tetragonal ZrHfO4 (I4_1/a, #88)
functional: r2SCAN meta-GGA
lattice constant a: 5.066 Å
lattice constant c: 10.40 Å
density: 8.302 g/cm³
mean distance to the nearest neighbour: 2.052 Å
shortest distance from Hf to its first shell of neighbours: 2.046 Å
longest distance from Hf to its first shell of neighbours: 2.046 Å

cubic ZrMnF6
functional: RPBE
volume: 18 Å³/atom

tetragonal SnSiGe2 (P-4m2, #115)
functional: DFT (PBEsol)
remark: doubtful: differences from other cells or methods may come from unequal k-meshes, smearings or other settings
elastic constant C44: 49.17 GPa

rhombohedral ZrIn2CaO6 (R32, #155), using the PbIn2ZrO6 cell parameters
functional: HSE06@PBE
calculated smallest direct gap: 4.059 eV